DFT results

Ca2Mg5Si3 (#99)
functional: PBEsol
average DOS within approximately ±0.2 eV of the Fermi level: 0.291 states/eV per atom

CsGeBiI6 (P312)
functional: PBEsol
ΔH_f: -0.9 eV atom⁻¹